## zinc-blende silicon carbide, antisite C on the Si sublattice neighboring a Si monovacancy, 3C polytype, charge -1, Cs symmetry, local vibrational mode: the 3rd highest of 3, mostly of atoms other than the defect's C, in a phonon gap
RPBE at r2SCAN's lattice results
remark: its lab check passed, but had no case like this
ν_harm: 675 cm^-1

## iPrOH adsorbed on amorphous HfO2 with 6.7 F per nm², 0.84 intact molecules per nm²
HSE06-D3//r2SCAN+rVV10 results
remark: not checked against measurements; one small patch, and a learned potential made the glass; the surface is metastable, as it has a lower form; a bond of the surface opens
adsorption energy, negative when adsorption is favourable: -1.63 eV

## gas-phase dissociative electron attachment e⁻ + BMe2(OSiMe3) → BMe2 + OSiMe3⁻
CCSD(T)//ωB97X-D3(BJ) results
remark: not checked against measurements
0 K thermochemical threshold energy: 3.46 eV

## MFM capacitor at V = 0 (film: Pca21 Hf0.5Zr0.5O2 (001), both electrodes: TaN (111) with Ta termination), 8 cation planes thick, ordered alloy, rock-salt TaN strained to fit the film, abrupt single-domain model, polarization counted from cubic fluorite, with 1/2 O removed and 1/2 F added for each outermost cation at its top interface, polarized toward the top interface, planes counted from the interface that the polarization points away from
r2SCAN+rVV10 results
remark: not checked against measurements; an electrode reconstructed
layer-projected DOS at the Fermi energy, cation layer 1: 0.17 per eV per cation
layer-projected DOS at the Fermi energy, cation layer 2: 0.0070 per eV per cation
layer-projected DOS at the Fermi energy, cation layer 3: 0.00084 per eV per cation
layer-projected DOS at the Fermi energy, cation layer 4: 8.4e-05 per eV per cation
layer-projected DOS at the Fermi energy, cation layer 5: 5.3e-05 per eV per cation
layer-projected DOS at the Fermi energy, cation layer 6: 0.00053 per eV per cation

## scandium trialuminide (space group No. 221), P randomly substituted for Al, concentration 4% on the aluminum sublattice, 2.9 per 100 sites overall, frozen ions, orientationally averaged
r2SCAN + Kubo-Greenwood on PBEsol geometries results
remark: over 15% unsure, as the sampled cells differ
ρ_0: 19.7 μΩ cm
specific residual resistivity of the defects ρ_0/c: 6.8 μΩ cm per % of sites

## zinc-blende gallium arsenide, substitutional S on the As site neighboring interstitial H, charge +1, spin 1/2, about C3v symmetry, nucleus: H with 1 S at 1.60 Å and 1 Ga at 1.76 Å, part of the defect, 1.6 Å from the atom with the most spin
DD-PBE0 on HSE06 geometries results
remark: this charge is never the stable one
isotropic hyperfine constant a of the ¹H nucleus: 188 MHz
T(¹H) (A∥ = A_iso + 2T): 16.0 MHz
∫(ρ↑ − ρ↓) dV over the atom's Voronoi cell: 0.232 electrons

## wurtzite ZnO(10-10) face after fluorination to 11.9 F atoms per nm², F atom (in ClF; bonded to Cl) of reacted ClF3 (split into ClF2 (on O and Zn) and F (on Zn)), at a coverage of 0.75/nm²
r2SCAN+rVV10 results
remark: the surface is metastable, as it has a lower form; other products may be lower
fluorine–chlorine bond length: 1.66 Å
height above the topmost non-hydrogen atom of the adsorbate-free surface: 0.1 Å

## amorphous In-Ga oxide (In:Ga = 1:2), O atom (bonded to 1 In and 2 Ga; to 2 In and 2 Ga without the defect; 3.12 Å from the defect) at interstitial H (charge +1; as a hydroxyl; nearest metals Ga at 2.3 Å, In at 2.7 Å, Ga at 3.1 Å, In at 3.3 Å and Ga at 3.3 Å)
LAK on r2SCAN geometries results
remark: such values missed their lab check; a learned potential made the glass
¹⁷O C_Q: 3.00 MHz

## bare cubic TaN(100), distorted, C atom (bonded to 3 H and Al) of intact adsorbed AlMe2(OiPr), coverage 0.65 per nm²
PBEsol ΔSCF on r2SCAN+rVV10 geometries results
remark: not checked against measurements; the thin slab distorts; the surface is metastable, as it has a lower form; the slab is probably too thin, so it may be 0.4 eV off; the hole is probably overscreened in this small cell
C 1s core-level shift vs. C bonded to 3 H and Al in gaseous AlMe2(OiPr) (adsorbate-free surface work function added): -1.47 eV

## a-SiCN:H (21 at.% H, Si46N32C26H28), reaction Si-N + H2 → Si-H + H-N of one molecule with one Si-N bond, at one 1.94 Å bond picked for a low transition state, with the attacked Si bonded to 2 N and 2 C, and the leaving N to 3 Si at angles of 103° and 144° to the bond, at the transition state
r2SCAN+rVV10 results
remark: the glass is a bond-switching model
imaginary frequency ω_i of the unstable mode in an otherwise rigid glass: 762 cm^-1
d(Si–N) between the attacked and leaving atoms: 2.43 Å
Si–H distance (attacked atom to the molecule's attacking atom): 1.76 Å
distance between the attacking H of the molecule and the transferred H: 0.86 Å
d(N_leaving–H_transferred): 1.57 Å

## amorphous gallium-zinc oxide (2:1 Ga:Zn), O atom (neighbours Ga at 1.84 Å (which has 4 O), Ga at 1.85 Å (3 O), Zn at 2.04 Å (4 O); 4.84 Å from the defect) at an O vacancy holding one H (charge 0; as H on metal; the missing O was bonded to 2 Ga and 1 Zn; nearest metals Ga at 1.6 Å, Zn at 1.8 Å, Ga at 3.0 Å, Zn at 3.3 Å and Ga at 3.4 Å)
HSE06 on r2SCAN geometries results
remark: not checked against measurements; a learned potential made the glass; this form is never the stable one in HSE06
¹⁷O a_iso: -44.0 MHz
¹⁷O hyperfine tensor eigenvalue closest to zero: -28.6 MHz
intermediate-magnitude principal component of the oxygen-17 hyperfine interaction: -29.1 MHz
oxygen-17 principal hyperfine parameter A of largest magnitude: -74.4 MHz

## tungsten mononitride (space group No. 221), interstitial C, most stable position, C coordination: 6 W
DFT (r2SCAN) results
smallest ħω of the three localized C modes in a rigid host lattice: 81 meV
second-lowest of the three local vibrational mode energies of C (host atoms fixed): 81 meV
energy of the highest of the three local vibrational modes of C in a frozen host lattice: 81 meV